GGA-PBEsol predicts that neutral antisite germanium on the palladium sublattice (GePd) in tetragonal Ge2PdYZn [I-4m2, #119] (25-atom supercell) has a DOS near E_F (about ±0.4 eV) of 0.336 states/eV per atom.
r²SCAN predicts that Ni substituting for Rh in RhSi2 [C2/m] (1 in 12) (remark: doubtful) has a DOS near E_F (about ±0.4 eV) of 0.226 states/eV per atom.
HSE gives orthorhombic ordered TaW0.25Mo0.75 [Pmmm, #47] a DOS near E_F (about ±0.4 eV) of 0.689 states/eV per atom.
GGA-PBEsol predicts that orthorhombic Cu2ScSi [Cmcm, #63] has a DOS near E_F (about ±0.4 eV) of 0.441 states/eV per atom.
HSE06+D3(BJ) gives trigonal ordered PtSe1.6Te0.4 [P3m1, #156] a DOS near E_F (about ±0.4 eV) of 0.207 states/eV per atom.
LDA gives hexagonal B3Ru2 [P6_3/mmc, #194] a DOS near E_F (about ±0.4 eV) of 0.218 states/eV per atom.
r²SCAN predicts that tantalum replacing molybdenum (TaMo) in orthorhombic molybdenum diphosphide (MoP2) [Cmc2_1, #36] (sublattice concentration 1/12) has a DOS near E_F (about ±0.4 eV) of 0.192 states/eV per atom.
GGA-PBEsol gives a neutral zinc vacancy (VZn) in monoclinic OTi2Zn [P2_1/m, #11] (32-atom supercell) (remark: doubtful: it relaxed to a cell whose proportions differ from the given one's by over 8%) a DOS near E_F (about ±0.4 eV) of 0.737 states/eV per atom.
r²SCAN gives a neutral native magnesium interstitial (Mg_{i}) in hexagonal Mg3Rh2RuSn3 [P-62m, #189] (27-atom supercell) a DOS near E_F (about ±0.4 eV) of 0.404 states/eV per atom.
rVV10 predicts that Hf2Nb2Se3STe4 [P1] (remark: doubtful: the average over energy may be far from the value at the Fermi level itself, and can even change the other way) has a DOS near E_F (about ±0.4 eV) of 0.533 states/eV per atom.
GGA-PBEsol gives a neutral lanthanum vacancy (VLa) (site 1 of 2) in tetragonal CaLa4Te5 [I4/mmm, #139] (50-atom supercell) a DOS near E_F (about ±0.4 eV) of 0.527 states/eV per atom.
HSE predicts that Cl substituting for C (next to 3 Hf and 3 Zr) in Hf3Zr2C2N3 [Cm] (1 in 6) has a DOS near E_F (about ±0.4 eV) of 0.226 states/eV per atom.